Calculated properties

According to optB88-vdW on rev-vdW-DF2 geometries, an ordered monolayer of the phosphonic acid C4H11O3P (R-PO(OH)2 → RPO3* + H2, R = butyl) on bare Cu(111) substrate (remark: this kind of calculation missed its lab check; at one density or more, includes a rearrangement of the surface; at one density or more, without spin, though the layer may be magnetic) has a packing density with the lowest energy per molecule (out of 3.64, 4.55 and 5.21) of 4.55 molecules/nm². At the rev-vdW-DF2 level, an ordered monolayer of the thiol C6H6S (R-SH → RS* + H*, R = phenyl, H* on a surface anion) on (001) face of bare monoclinic HfO2 (remark: this kind of calculation missed its lab check; at one density or more, includes a rearrangement of the surface) shows a packing density with the lowest energy per molecule (out of 2.53 and 3.79) of 2.53 molecules/nm². According to optB88-vdW on rev-vdW-DF2 geometries, an ordered monolayer of the alcohol C4H10O (R-OH → RO* + ½ H2, R = butyl) on bare W(110) substrate (remark: this kind of calculation missed its lab check) has a packing density with the lowest energy per molecule (out of 3.54, 4.04 and 4.72) of 3.54 molecules/nm².